{"compound": "BaInVF6", "space_group": "P312", "method": "HSE06", "E_form [eV/atom]": -3.18}
{"compound": "Hf3TaSiGe", "space_group": "Aem2", "method": "PET-OMat-S (machine-learned potential)", "E_form [eV/atom]": -0.62}
{"compound": "La2Au6Tl", "space_group": "P-3m1", "system": "in the La2Au6Al lattice", "method": "PBEsol", "bulk elastic modulus [GPa]": 133}
{"compound": "C14H10Br4FeS9", "space_group": "P-1", "system": "under an applied pressure of 4 GPa", "method": "LDA", "largest local magnetic moment (spin contribution) [Bohr magnetons]": 3.482}
{"compound": "Hf2VS2Se4", "space_group": "Cm", "system": "-1% equibiaxial strain in (001)", "method": "HSE06+D3(BJ)", "total magnetic moment per atom [Bohr magnetons per atom]": 0.15}
{"compound": "Ta3HfO8", "space_group": "I-42m", "system": "in the Ta3TiO8 lattice", "method": "r2SCAN", "DOS within ~0.4 eV of EF [states/eV per atom]": 0.925}
{"compound": "CrTa4NbC6", "space_group": "P2/m", "method": "PBEsol+DMFT", "largest paramagnetic-state d-shell local moment at long times [Bohr magnetons]": 1.545, "instantaneous d-shell moment (maximum over sites) [Bohr magnetons]": 2.368}
{"compound": "Sr2NiSO6", "space_group": "I4/m", "method": "SevenNet-0+D3(BJ) (machine-learned potential)", "remark": "doubtful", "bulk elastic modulus [GPa]": 144}